Calculated properties

Crystal  Symmetry  Functional  Remark  Energy of mixing ΔE_mix (reference states: Sc3InN and La3InN, both in space group Pm-3m) [meV per atom]
LaSc2InN  P4/mmm, No. 123  PBEsol  doubtful: the cell and its end members may not have kept one structure  153.9